LaCuO3 (lanthanum copper oxide) (No. 40) by LDA -> computed band gap 0.91 eV
intermetallic LaZnGa (No. 129) by revTPSS -> computed band gap 0.00 eV